Computed values

With one-shot HSE06 on r2SCAN+rVV10 orbitals and geometries, we obtain for an isolated slab with 5 metal-atom layers built from bulk P42/nmc ZrO₂ in the (101) orientation (indexed on a 3.6 × 3.6 × 5.2 Å cell, 2×1 cell, bare) (remark: not checked against measurements) a surface energy (mean of both faces) of 1.16 J/m², a ΔE_tot w.r.t. the bulk P21/c phase of 425.6 meV per cation and an E(parent bulk) − E(monoclinic P21/c bulk) of 96.6 meV per cation. Calculations on a freestanding (111)-oriented monoclinic HfO₂ (P21/c) thin film with a thickness of 2 cation layers (bare) with HSE06 on r2SCAN+rVV10 geometries (remark: not checked against measurements) yield a surface energy (mean of both faces) of 1.32 J/m², a ΔE_tot w.r.t. the bulk P21/c phase of 1001.1 meV per cation and an abs. face-to-face vacuum-level offset of 0.00 eV. Calculations on a freestanding (1̄11)-oriented monoclinic Hf₀.₅Zr₀.₅O₂ (P21/c) thin film with a thickness of 5 cation layers (Hf and Zr in alternate planes, with 6 H2O taken up on each face per 44 Å² cell) with PBEsol on r2SCAN+rVV10 geometries (remark: the same calculation in r2SCAN+rVV10 missed its lab check) yield a surface energy (mean of both faces, relative to the crystal and free H2O at 0 K) of -1.03 J/m² and a binding energy per adsorbed H₂O relative to the pristine film (negative for favorable binding) of -0.987 eV. Calculations on a freestanding (111)-oriented brookite (Pbca) TiO₂ film 2 cation layers thick (indexed on a 9.2 × 5.4 × 5.1 Å cell, bare) with r2SCAN+rVV10 (remark: not checked against measurements) yield a surface energy (mean of both faces) of 1.21 J/m² and an abs. face-to-face vacuum-level offset of 0.11 eV.